First-principles data

sinoite (disilicon dinitride oxide), +3% biaxial strain in the (001) plane
functional: MACE-MPA-0 (machine-learned potential)
energy relative to the unstrained cell: 24.00 meV/atom
mean in-plane stress, positive in tension: 10.40 GPa

Y3Ge6N11 (P4bm), +1.5% biaxial strain in the (001) plane
functional: DFT-PBEsol
lattice constant a: 10.38 Å
lattice constant c: 5.084 Å
density: 5.188 g/cm³
mean distance to the nearest neighbour: 1.906 Å
shortest distance from N to its first shell of neighbours: 1.788 Å
longest distance from N to its first shell of neighbours: 1.873 Å

wurtzite zinc selenide (P63mc), +2% biaxial strain in the (0001) plane, other dimensions held
functional: DFT-PBEsol
calculated band gap: 1.17 eV
experimental value: unstrained ZnSe (wurtzite, P63mc): band gap 2.79 eV (0 K)

HfSeO, ultrathin sheet, +2% biaxial strain in its plane
functional: DFT-r2SCAN
lowest optical phonon at the zone centre (negative if imaginary): 125.3 cm⁻¹

YLuO3 (I4/mcm)
functional: vdW-DF-cx
volume: 13.7 Å³/atom

WSO6 (P4/mmm)
functional: PET-OMat-S (machine-learned potential)
shear modulus (Hill average): 113.0 GPa
Young's modulus (Hill average): 272.3 GPa
elastic constant C11: 444.0 GPa
elastic constant C12: 25.25 GPa
elastic constant C13: -0.79 GPa
elastic constant C33: 448.1 GPa

AgCu2Co (P-6m2)
functional: DFT-PBEsol
density of states within about 0.2 eV of the Fermi level: 0.699 states/eV per atom
mean Fermi velocity: 4.305 10⁵ m/s
spin polarisation near the Fermi level: -51.88 %
largest spin moment on one atom: 1.657 μB
Drude plasma energy (mean over directions): 6.544 eV
Drude plasma energy (in the basal plane): 6.617 eV

Ba2SnPbO6 (Fm-3m)
functional: DFT-r2SCAN
remark: doubtful: the gap is so narrow that the bands may be crossed or inverted
calculated smallest direct gap: 0.037 eV